Computed values

RbCdIrBr₄Cl₂ [C2] was studied in PBEsol, where its average volume per atom equals 32 Å³ per atom.
InGeTe2 [R-3m] (-0.5% uniaxial strain along [1-100]) was studied in r²SCAN+SOC, where its average volume per atom equals 28 Å³ per atom.